DFT results

gas-phase reaction Sb(OMe)3 + H2O → Sb(OH)(OMe)2 + MeOH; ωB97M-V//PBE0-D3(BJ) (remark: not checked against measurements); enthalpy of reaction at 298 K -0.6 kJ/mol; ΔG (298 K, 1 bar) -6 kJ/mol; ΔG (500 K, 1 bar) -10 kJ/mol; ΔG (700 K, 1 bar) -15 kJ/mol
hydroxylated m-HfO2(-111) with 2.3 terminal and 2.3 bridging OH groups per nm², reaction O-Hf(NEtMe)3* + O → O-Hf(NEtMe)2(NMeCHMe)* + OH (hydrogen abstraction by a radical; following O-H* + Hf(NEtMe)4 → O-Hf(NEtMe)3* + HNEtMe; the grafted Hf is bonded to two O of the surface), 1.31 nm² cell; ωB97M-V//r2SCAN+rVV10 (remark: not checked against measurements); ΔE_rxn from the separated reactants to the separated products -0.47 eV; best-site reaction energy including product desorption, from separated reactants to separated products (best of the sites found) -0.52 eV